{"compound": "Sc2Pt3Si2", "space_group": "Pbam", "method": "DFT (r2SCAN)", "total magnetic moment per atom [Bohr magnetons per atom]": 0.00}